DFT results

A neutral Hf-on-Zr antisite (site 1 of 2) in HfZr3CN3 (space group Pmmm) (32-atom cell, from the pure elements) was studied in PET-OMAD-S (machine-learned potential), where its formation energy equals -0.06 eV.

Within r2SCAN+rVV10, S-site Cl (site 3 of 3) in WReS3Te (space group P21/m) (1 in 12) is found to have a density of states within about 0.4 eV of the Fermi level of 0.349 states/eV per atom.

An atomically thin sheet of Ge3Sb6Se2STe9 was studied in revTPSS (remark: doubtful), where its ionization potential equals 4.94 eV.

Co-site Si in Li2CoNiO4 (space group Imma) (1 in 4) was studied in PBEsol, where its lattice constant a equals 5.638 Å, its lattice constant b equals 5.582 Å, its lattice constant c equals 8.221 Å, its mean distance from the doped site to its 6 nearest neighbours equals 1.810 Å and its change in volume per atom equals 0.032 %.

Within rVV10, ScNbSi2 (1 0 0) (space group Pmn21) (5.5 Å film) (remark: doubtful: it includes the strain energy of another functional's geometry) is found to have a surface energy of 1.85 J/m².

A neutral Zr-on-Sn antisite in Zr6AlSn (space group Pm-3) (32-atom cell, from the pure elements) was studied in r²SCAN (remark: doubtful), where its formation energy equals 1.62 eV.

Within PBEsol, a neutral O vacancy (next to 4 Al) in Al4SiO8 (space group C2/m) (26-atom cell, from the pure elements) (remark: doubtful: it includes the strain energy of another functional's geometry) is found to have a formation energy of 6.75 eV.

Within PBEsol, Ca3BN3 (1 1 0) (space group P4/mmm) (10.0 Å film) is found to have an ionization potential of 2.80 eV.

Within r²SCAN, N-site B (next to 3 Ti and 3 Zr) in ordered Zr0.5Ti0.5N (space group R-3m) (1 in 16) is found to have a density of states within about 0.4 eV of the Fermi level of 0.348 states/eV per atom.

Within optB88-vdW, NbWS2Se2 (space group Cm) is found to have a volume of 20.6 Å³ per atom.

Tl2FeGeTe4 (1 0 0) (space group I-42m) (12.3 Å film) was studied in PBE, where its largest spin moment on one atom equals 3.106 μB.

W substituting for Ta in TaNb2C3 (space group P2/m) (1 in 4) was studied in PBEsol, where its substitution energy equals 1.63 eV.

IrInBi (1 1 0) (space group F-43m) (11.4 Å film) was studied in LDA, where its mean distance to the nearest neighbour equals 2.727 Å, its distance between the film's outermost nuclei equals 9.417 Å and its shortest distance between two atoms equals 2.636 Å.

A neutral Ti vacancy in TiPtSe4 (space group P-3m1) (24-atom cell) was studied in PBE+D3(BJ), where its mean outward shift of the defect site's first shell of neighbours equals -0.025 Å and its largest shift of a host atom equals 0.079 Å.

Within PBE+D3(BJ), Sb2Te3 (space group Pnma) is found to have a lattice constant a of 12.49 Å, a lattice constant b of 4.217 Å, a lattice constant c of 12.02 Å, a density of 6.572 g/cm³, a mean distance to the nearest neighbour of 2.911 Å and a mean spacing of the layers of 6.244 Å. Experiment gives Sb2Te3 (rhombohedral, R-3m) a density of 6.5 g/cm³.

Pb-site Sb in PbTiO3 (space group P-1) (1 in 8) was studied in PBE (remark: doubtful), where its substitution energy equals 0.97 eV.

The (110) surface of Mg2AgZn (space group Fm-3m) (7.0 Å film) was studied in PBE, where its mean distance to the nearest neighbour equals 2.862 Å, its distance between the film's outermost nuclei equals 4.820 Å and its shortest distance between two atoms equals 2.840 Å.

ordered BaSe1.5S0.5 (space group P1) was studied in PBE, where its longitudinal speed of sound in a polycrystal equals 3.251 km/s, its transverse speed of sound in a polycrystal equals 1.658 km/s and its elastic Debye temperature equals 172.4 K.

PtIr3Ge2Si2 (space group Pm) was studied in PW91, where its volume equals 15.6 Å³ per atom.

Within PET-OMAD-S (machine-learned potential), η2-AlCu (1 0 0) (space group C2/m) (8.8 Å film) is found to have a surface energy of 1.44 J/m².

YScInN3 (1 1 0) (space group I4mm) (9.4 Å film) was studied in PBE (remark: doubtful: it includes the strain energy of another functional's geometry), where its surface energy equals 0.78 J/m².

F-site Cl (6-fold site) in tetragonal perovskite CsAgF3 (16.7% Cl) was studied in SCAN, where its density of states within about 0.4 eV of the Fermi level equals 0.158 states/eV per atom.

Within PBE+D3(BJ), stage-2 lithiated graphite (LiC12) is found to have a formation energy of -0.07 eV per atom.

Within PET-MAD-S 1.6 (machine-learned potential), Ba2PtH6 (1 1 0) (space group Cmce) (5.4 Å film) is found to have a surface energy of 0.57 J/m².

A neutral P antisite on the Al site in ordered AlP0.5As0.5 (space group R-3m) (52-atom cell) was studied in PBE+D3(BJ), where its density of states within about 0.4 eV of the Fermi level equals 0.314 states/eV per atom.

A neutral O vacancy (3-fold site) in NaLiTaNbO6 (space group R3) (40-atom cell, from the pure elements) was studied in r²SCAN (remark: doubtful: it includes the strain energy of another functional's geometry), where its formation energy equals 6.49 eV.

ordered LiTa0.5Nb0.5O3 (space group R3) was studied in PBEsol, where its formation energy equals -2.71 eV per atom.

MnAu2Al (1 1 0) (space group Fm-3m) (9.0 Å film) was studied in PET-OMat-S (machine-learned potential), where its surface energy equals 0.90 J/m².

LaYSc2O6 (space group I-42m) was studied in SevenNet-l3i5 (machine-learned potential), where its highest zone-centre vibration of the computed cell equals 735.4 cm⁻¹.

Within PBEsol, a neutral O vacancy in Ba2TiSnO6 (space group Fm-3m) (30-atom cell) is found to have a calculated widest gap near the Fermi level of 1.851 eV and a calculated gap between filled and empty levels of 1.851 eV.

Within r²SCAN, an atomically thin sheet of IrO2 is found to have a lattice constant a of 3.128 Å and a height between the outermost atoms of 1.805 Å.

Within PBE0, Ge-site Ag in ordered Si0.5Ge0.5O2 (space group Cmmm) (under -2.25% of biaxial strain in the (001) plane ({001} on the underlying tetragonal axes), 1 in 4) (remark: doubtful: a missing or small moment may come from starting with too little spin, or none) is found to have a calculated widest gap near the Fermi level of 2.561 eV, a calculated gap between filled and empty levels of 0.000 eV, a net spin moment of the cell of 0.000 μB and a largest spin moment on one atom of 0.000 μB.